DFT results

Compound, Case, Theory, Remark, ⁷¹Ga quadrupole coupling C_Q (eQV_zz/h) [MHz]
amorphous InGaZnO4 generated with a cooling rate of 3 K/ps, "Ga atom (bonded to 4 O; 3.35 Å from the defect) at an O vacancy holding one H (charge -1; as H on metal; the missing O was bonded to 2 In, 1 Ga and 1 Zn; nearest metals In at 1.3 Å, In at 2.1 Å, Ga at 2.3 Å, Zn at 2.7 Å and Ga at 3.4 Å)", HSE06 on r2SCAN geometries, "such values missed their lab check; a learned potential made the glass; metals trap two of the electrons, and in HSE06 such forms are almost never as stable as charge +1", -22.2